TiCoNiZn(110) in F4̄3m, 4.1 Å film
functional: OFR2
remark: doubtful: it includes the strain energy of another functional's geometry
surface formation energy: 2.02 J/m^2

La₅Ag₄Sn in P4/mmm
functional: PET-OMat-S (machine-learned potential)
elastic stiffness coefficient c44: 19.58 GPa
VRH Poisson's ratio: 0.334
polycrystalline longitudinal elastic wave velocity vl: 3.173 km s⁻¹
speed of sound (shear waves, polycrystal): 1.582 km s⁻¹
θD^el: 172.7 K

TiGeO₄ in I4₁md, V(Ti) (q = 0), 48-atom cell
functional: DFT-r2SCAN
remark: doubtful: the moment doesn't fit the electron count, so bands are partly filled on this k-mesh
total spin moment per cell: 2.892 μ_B
largest on-site spin moment: 0.771 μ_B

YScAgZn(110) in F4̄3m, 7.3 Å film
functional: AM05
electronic density of states near the Fermi level (within about 0.2 eV): 1.181 states/eV per atom

Zr₂AuAg(110) in P4mm, 4.9 Å film
functional: BEEF-vdW
electronic density of states near the Fermi level (within about 0.2 eV): 1.211 states/eV per atom

titanium(IV) sulfide in I4₁/amd, Au(Ti), 1 in 8
functional: DFT-PBEsol
lattice constant a: 6.836 Å
unit-cell edge length c: 9.686 Å
average distance from the dopant site to its 6 nearest neighbors: 2.455 Å
per-atom volume change ΔV/V0: 1.962 %

La₂PdCu₃Sn₄ in C222, Sb(Sn) (site 2 of 3), 1 in 12
functional: DFT-r2SCAN
substitutional energy: -0.09 eV

La₄Pt₃Zn in Pmm2, V(La) (q = 0) (next to 3 Pt and 4 Zn), 32-atom cell, from the pure elements
functional: r2SCAN+SOC
remark: doubtful: it includes the strain energy of another functional's geometry
defect formation enthalpy ΔHf: 2.65 eV